Simulation summary

At the HSE06 ΔSCF on r²SCAN geometries level, an O atom (neighbours Ga at 1.89 Å (which has 4 O), In at 2.03 Å (4 O), Zn at 2.09 Å (4 O); 2.01 Å from the defect) at an O vacancy (charge 0; the missing O was bonded to 1 In, 2 Ga and 1 Zn; nearest metals Zn at 1.7 Å, Ga at 1.8 Å, Ga at 1.9 Å, In at 2.5 Å and Zn at 3.7 Å) in InGaZnO4 in a low-density amorphous state at 5.24 g/cm³ (remark: not checked against measurements; a learned potential made the glass) shows an O 1s core-level shift (CLS) from the mean O binding energy in the pristine film of -0.32 eV.